r²SCAN predicts that InGa5P5Sb (P3m1) (+2.4% biaxial strain in the (0001) plane, other dimensions held) (remark: without LO-TO splitting) has a highest zone-center phonon frequency of 362 cm-1.
r²SCAN+SOC gives TaNbC (Fmmm) a density of states within about 0.2 eV of the Fermi level of 0.435 states/eV per atom.
HSE06 predicts that BaSrAu2P2 (P-3m1) has a volume of 24.3 Å³/atom.
HSE06 predicts that Ag2Ga2SeSTe2 (C2) (+0.5% (001) biaxial strain) (remark: without LO-TO splitting) has a highest zone-center phonon frequency of 320 cm-1.
r²SCAN gives K3BrCl2F6 (C2/m) (remark: doubtful) a hole mass (harmonic mean over directions) of 3.718 m_e.
WC predicts that Na2YAgI6 (R3) has a calculated band gap of 2.96 eV.
PBEsol predicts that SrNiP (P-6m2) has a lowest optical phonon at the zone centre (negative if imaginary) of 129.7 cm⁻¹.
r²SCAN gives BeCdSn2SbAs3 (Cm) a volume of 26.5 Å³/atom.
HSE06 predicts that Zr2TaNbGe2 (Immm) has a lowest optical phonon at the zone centre (negative if imaginary) of 121.1 cm⁻¹.
rSCAN gives MoPt3Al2 (P4/mmm) a density of states within about 0.2 eV of the Fermi level of 0.467 states/eV per atom.
WC predicts that Si2C (I-4m2) has a volume of 12.9 Å³/atom.
LDA gives Ti4As5 (I4/m) a formation energy of -0.83 eV/atom.
MACE-MPA-0 (machine-learned potential) gives WRu2Cu (Fm-3m) a shear modulus (Hill average) of 89.23 GPa, a Young's modulus (Hill average) of 244.4 GPa and a Poisson's ratio (Hill average) of 0.369.
PBEsol gives Sr2CuPbTe4 (P2/m) a lowest optical phonon at the zone centre (negative if imaginary) of -34.89 cm⁻¹.
PBEsol predicts that Tl2BaSn2Te4 (C2/m) (uniaxial [010] strain of -3%) has an energy relative to the unstrained cell of 3.996 meV/atom and a uniaxial stress, positive in tension of -1.259 GPa.
HSE06 gives Rb2YGaBr6 (R-3) a formation energy of -1.80 eV/atom.
LDA gives CaCo2Si2 (I4/mmm) a volume of 14.2 Å³/atom.
PBEsol gives Al4NP2As (R3m) a calculated band gap of 0.00 eV.
rVV10 predicts that GeNH6F (R3m) (remark: without LO-TO splitting) has a highest zone-center phonon frequency of 2902 cm-1.
TM gives BaRu (P63/mmc) a formation energy of 0.57 eV/atom.
N12 predicts that KInO2 (P63/mmc) (+2% biaxial strain in the (11-20) plane) has a calculated band gap of 2.25 eV.
PET-OMAD-S (machine-learned potential) gives half-Heusler TiIrAs (F-43m) a shear modulus (Hill average) of 49.02 GPa, a Young's modulus (Hill average) of 133.0 GPa, an elastic constant C11 of 196.9 GPa, an elastic constant C12 of 132.8 GPa, an elastic constant C44 of 65.15 GPa and a Poisson's ratio (Hill average) of 0.356.
rVV10 gives AlBiSe (P21/m) (+1.2% uniaxial strain along [010]) an energy relative to the unstrained cell of 0.724 meV/atom and a uniaxial stress, positive in tension of 0.628 GPa.
r²SCAN gives wolframite-type ScTaO4 (uniaxial [100] strain of -2%) a lowest optical phonon at the zone centre (negative if imaginary) of 115.8 cm⁻¹, a mean electronic relative permittivity of 4.663 and a long-wavelength refractive index (mean over directions) of 2.159.
r²SCAN predicts that V5Ga (Cmmm) has a lowest optical phonon at the zone centre (negative if imaginary) of 135.2 cm⁻¹.
PET-OMAD-S+D3(BJ) (machine-learned potential) gives MgCdHg2Se4 (I-42m) an elastic constant C44 of 19.85 GPa, a Poisson's ratio (Hill average) of 0.389, a longitudinal speed of sound in a polycrystal of 3.287 km/s, a transverse speed of sound in a polycrystal of 1.402 km/s and an elastic Debye temperature of 157.2 K.
r²SCAN+rVV10 gives BaCd2F6 (Immm) a formation energy of -3.03 eV/atom.
PBEsol predicts that ScHfZr2 (P4/mmm) has a lattice constant a of 4.460 Å, a lattice constant c of 4.445 Å, a density of 7.623 g/cm³ and a mean distance to the nearest neighbour of 3.148 Å.
HSE06 gives Cd5SSeTe3 (R3m) (+0.8% uniaxial strain along [0001]) a calculated band gap of 0.95 eV.
r²SCAN gives Pb2SnSSe2 (P-3m1) a volume of 27.8 Å³/atom.
HSE06 gives Ba2ZrPbO6 (Fm-3m) (-1% uniaxial strain along [111]) a calculated band gap of 3.89 eV.
MS-PBEl gives MoAg (P21/m) a density of states within about 0.2 eV of the Fermi level of 0.510 states/eV per atom.